According to HSE06, C7H5CuN5O3 (P-1) has a computed band gap Eg of 4.02 eV.
At the HSE06 level, InO2H (Pnnm, no. 58) shows a computed band gap Eg of 3.68 eV. In experiments on InO2H (phase not stated), the band gap is 3.7 eV.
According to r²SCAN, ErCo(CN)6 (P63/mmc) (remark: 4f levels left out) has a computed band gap Eg of 4.77 eV.
According to r2SCAN+rVV10, Sc6Bi3Sb2Te (C2/m, no. 12) has a computed band gap Eg of 0.00 eV.